Computed values

Calculations on Ba2Au4ZnGaIn2 in C222, orthorhombic (+2% biaxial strain in the (001) plane, other dimensions held) with r²SCAN yield a frequency of the lowest Γ-point optical mode (negative values denote imaginary frequencies) of 24.35 1/cm.
Calculations on Mg2ZnCdSe4 in Cm (+2% biaxial strain in the (010) plane) with SOGGA yield a V/N of 26.0 Å3/atom.
Calculations on Pb2GeSe2Te in P3m1, trigonal with HSE yield a frequency of the lowest Γ-point optical mode (negative values denote imaginary frequencies) of 39.65 1/cm.
Calculations on hexagonal delafossite YCuO2 (+1.6% biaxial strain in the (10-10) plane) with PBE0 yield a calculated E_g of 4.73 eV. Experiment gives unstrained YCuO2 (phase not stated) an optical gap of 3.5 eV.
Calculations on Y4Au3Li in P4/mmm, tetragonal with vdW-DF3-opt1 yield a density of states within about 0.2 eV of the Fermi energy of 0.698 states/eV per atom.
Calculations on Tl2MnSnSe4 in I-42m (on the lattice of Tl2MnSnTe4) with r²SCAN yield an ω_max(Γ) of the simulation cell of 232.8 1/cm.
Calculations on Ba3Lu4O9 in R32, rhombohedral with r²SCAN yield a cell parameter a of 5.999 Å, a lattice constant c of 24.89 Å, a crystal density of 8.063 g/cm³, an average nearest-neighbor distance ⟨d_NN⟩ of 2.269 Å, a smallest first-neighbour distance of oxygen of 2.155 Å and a maximum first-shell O–neighbour separation r_max of 2.359 Å.
Calculations on scheelite-type ScVO4 in I41/a (-0.75% biaxial strain in the (001) plane) with r2SCAN+D3(BJ) yield a frequency of the lowest Γ-point optical mode (negative values denote imaginary frequencies) of 181.9 1/cm, a mean electronic dielectric constant ε_∞ of 5.546, a long-wavelength index of refraction (isotropic average) of 2.355 and a linear birefringence (e-ray index minus o-ray index) of -0.162.
With DFT-LDA, we obtain for Nb3Cu2AuZn6 in Cmmm, orthorhombic (remark: doubtful: it includes the strain energy of another functional's geometry) a formation energy per atom of -0.11 eV per atom.
Calculations on InBiO3 in R-3 (at 2 GPa) with r²SCAN yield a cell parameter a of 5.816 Å, a lattice constant c of 14.38 Å, a crystal density of 8.796 g/cm³, an average nearest-neighbor distance ⟨d_NN⟩ of 2.179 Å and a mean distance d_avg of the 6 nearest atoms from the In site of 2.200 Å.
Calculations on ordered InP0.75As0.25 in P3m1, trigonal with r2SCAN+D3(BJ) (remark: doubtful: it includes the strain energy of another functional's geometry) yield a formation energy per atom of -0.36 eV per atom.
With r²SCAN, we obtain for Pt4Pd3Si in I4/mmm, tetragonal a formation energy per atom of -0.23 eV per atom.
With r²SCAN, we obtain for V4SiSnC2 in P-6m2 a density of states within about 0.2 eV of the Fermi energy of 0.683 states/eV per atom.
With r²SCAN, we obtain for ZnZrO3 in Pnma, orthorhombic a V/N of 11.5 Å3/atom.
With EAM (force field), we obtain for L10 NiFe in P4/mmm, tetragonal (+0.5% biaxial strain in the (110) plane) a strain energy of 0.781 meV atom⁻¹ and a mean biaxial stress (tension positive) of 2.350 GPa.
Calculations on NbW4Mo in P-1, triclinic with r2SCAN+SOC yield a density of states within about 0.4 eV of the Fermi energy of 0.382 states/eV per atom.
With DFT-LDA, we obtain for AgAl4 in R-3m a V/N of 15.8 Å3/atom.
With BEEF-vdW, we obtain for Ag2In in R3m, rhombohedral a formation energy per atom of 0.04 eV per atom.
With TASK, we obtain for KRhS2 in R-3m, rhombohedral an electron band mass of 0.56 m_e.
With GGA-PBEsol, we obtain for CdPb2S3 in Immm, orthorhombic (-0.8% biaxial strain in the (001) plane) a V/N of 23.5 Å3/atom.
Calculations on InGaAsP in Cc, monoclinic with GGA-PBEsol yield a formation energy per atom of -0.27 eV per atom.
With GGA-PBEsol, we obtain for SrCaSc4O8 in F-43m, cubic (+2.25% biaxial strain in the (110) plane) a V/N of 13.9 Å3/atom.
With DFT-LDA, we obtain for ordered Mg0.5Zn0.5Se in R-3m, rhombohedral a calculated E_g of 0.17 eV.
With r²SCAN, we obtain for Sc2Se2O6ClF in Pm, monoclinic a V/N of 16.7 Å3/atom.
Calculations on Au2MgZnAs2 in P-4m2, tetragonal with GGA-PBEsol yield a crystal density of 8.982 g/cm³, an average nearest-neighbor distance ⟨d_NN⟩ of 2.659 Å, a cell parameter a of 4.308 Å, a lattice constant c of 6.311 Å and a mean distance d_avg of the 4 nearest atoms from the Au site of 2.670 Å.
Calculations on ordered Ag2Te0.5Se0.5 in P4mm, tetragonal with DFT-LDA yield a formation energy per atom of 0.05 eV per atom.
With HSE06+D3(BJ), we obtain for N4I3BrCl4 in P-1, triclinic (remark: doubtful) a hole effective mass (harmonic mean over directions) of 1.181 m_e.
With rVV10, we obtain for SnMn2S6 in P-3m1, trigonal (on the lattice of TiMn2S6) a frequency of the lowest Γ-point optical mode (negative values denote imaginary frequencies) of 28.53 1/cm.
Calculations on Ga4Cd in C2/m, monoclinic with r²SCAN (remark: doubtful: it relaxed to a cell whose proportions differ from the given one's by over 8%) yield a formation energy per atom of 0.06 eV per atom.
Calculations on Al4CO4 in Cmc21, orthorhombic (+1.5% uniaxial strain along [001]) with DD-RSH-CAM yield a calculated E_g of 6.60 eV.
Calculations on BeCuP in F-43m, cubic with MACE-MPA-0+D3(BJ) (machine-learned potential) yield a G_VRH of 24.25 GPa, a Hill-averaged Young's modulus of 68.60 GPa, a second-order elastic constant C11 of 171.0 GPa, a second-order elastic constant C12 of 115.0 GPa, a second-order elastic constant C44 of 22.04 GPa and a ν_H of 0.414.
With r2SCAN+D3(BJ), we obtain for Pd4ZnGaP in P4/mmm a formation energy per atom of -0.51 eV per atom.